Task: estimate the HSE06 result for AlTe (Fm-3m).
Answer: density of states within about 0.4 eV of the Fermi level 0.309 states/eV per atom

Task: estimate the PBEsol result for Sr2RuCoSi2 (P-4m2).
Answer: density of states within about 0.4 eV of the Fermi level 0.586 states/eV per atom, shear modulus (Hill average) 29.79 GPa, Young's modulus (Hill average) 69.40 GPa, elastic constant C11 136.4 GPa, elastic constant C12 35.87 GPa and elastic constant C13 17.00 GPa

Task: estimate the PBEsol result for K_i× in KTiF2Cl2 (P4/mmm) (24-atom cell).
Answer: density of states within about 0.4 eV of the Fermi level 0.389 states/eV per atom, spin polarisation near the Fermi level 97.92 %, net spin moment of the cell 5 μB and largest spin moment on one atom 0.904 μB

Task: estimate the PBEsol result for a substitutional vanadium impurity at the titanium site in TiNb2Ga4 (I4/mmm) (1 in 4).
Answer: density of states within about 0.4 eV of the Fermi level 0.452 states/eV per atom, spin polarisation near the Fermi level 9.37 %, net spin moment of the cell 1.009 μB and largest spin moment on one atom 1.458 μB

Task: estimate the PBEsol result for HfCu2 (P6/mmm).
Answer: density of states within about 0.4 eV of the Fermi level 0.526 states/eV per atom

Task: estimate the HSE06 result for Eu substituting for Ga (site 3 of 5) in Ga5N3P2 (R3m) (1 in 15) (remark: doubtful: the cell's symmetry or starting geometry may have kept it from a lower structure).
Answer: density of states within about 0.4 eV of the Fermi level 0.085 states/eV per atom and spin polarisation near the Fermi level 36.35 %

Task: estimate the WC result for Sc5SiSe4 (I4/m).
Answer: density of states within about 0.4 eV of the Fermi level 0.488 states/eV per atom

Task: estimate the PBEsol result for MoSi7C8 (I-4m2).
Answer: density of states within about 0.4 eV of the Fermi level 0.269 states/eV per atom, spin polarisation near the Fermi level -0.04 % and largest spin moment on one atom 0.074 μB

Q: What does PBEsol give for B_C in MgHf2C (R-3m) (1 in 13)?
A: The density of states within about 0.4 eV of the Fermi level is 0.452 states/eV per atom.

Task: estimate the GFN1-xTB (tight binding) result for Cl_S in TiS (P-6m2) (1 in 27).
Answer: density of states within about 0.4 eV of the Fermi level 2.998 states/eV per atom

Task: estimate the LDA result for Mn2Ir2Ni5 (C2/m).
Answer: density of states within about 0.4 eV of the Fermi level 1.445 states/eV per atom, spin polarisation near the Fermi level 19.89 % and largest spin moment on one atom 2.696 μB

Q: What does r2SCAN+SOC give for CaNb6Sn6 (P6/mmm)?
A: The density of states within about 0.4 eV of the Fermi level is 0.481 states/eV per atom.

Task: estimate the BEEF-vdW result for Pd_Cu× in Pd6NiCu (C2/m) (32-atom cell).
Answer: density of states within about 0.4 eV of the Fermi level 1.438 states/eV per atom, spin polarisation near the Fermi level -31.17 %, net spin moment of the cell 9.433 μB and largest spin moment on one atom 0.924 μB

Task: estimate the optB88-vdW result for N_C in Zr6InC (R-3) (1 in 4).
Answer: density of states within about 0.4 eV of the Fermi level 1.015 states/eV per atom

Task: estimate the PBEsol result for Zr3AlN (Cmcm).
Answer: density of states within about 0.4 eV of the Fermi level 0.614 states/eV per atom

Task: estimate the r2SCAN result for WMoAl10 (P312).
Answer: density of states within about 0.4 eV of the Fermi level 0.179 states/eV per atom

Q: What does PBEsol give for Ti_Hf in HfWSi (Pnma) (1 in 8)?
A: The density of states within about 0.4 eV of the Fermi level is 0.410 states/eV per atom.

Task: estimate the r2SCAN+SOC result for Pd_Au in Ba2AuSn3 (Fmmm) (1 in 4).
Answer: density of states within about 0.4 eV of the Fermi level 0.386 states/eV per atom

Task: estimate the PBEsol result for Pb substituting for W in WAl12 (Im-3) (1 in 4).
Answer: density of states within about 0.4 eV of the Fermi level 0.318 states/eV per atom

Task: estimate the HSE06 result for BaSrZn2 (R3m).
Answer: density of states within about 0.4 eV of the Fermi level 0.815 states/eV per atom

Q: What does r2SCAN give for Co_Zn× in Sc4CoZnGa2 (R-3m) (32-atom cell)?
A: The density of states within about 0.4 eV of the Fermi level is 0.436 states/eV per atom, the spin polarisation near the Fermi level is -0.48 %, the net spin moment of the cell is 4.14 μB and the largest spin moment on one atom is 1.707 μB.

Task: estimate the LDA result for Ca2Pd4Ga3Si (P-4m2).
Answer: density of states within about 0.4 eV of the Fermi level 0.432 states/eV per atom

Task: estimate the r2SCAN result for P_C (site 5 of 8) in TaSiC2 (Cm) (1 in 24).
Answer: density of states within about 0.4 eV of the Fermi level 0.307 states/eV per atom

Task: estimate the optB86b-vdW result for Ag_Cu in Sc4PtCu2Al (R-3m) (1 in 8).
Answer: density of states within about 0.4 eV of the Fermi level 0.698 states/eV per atom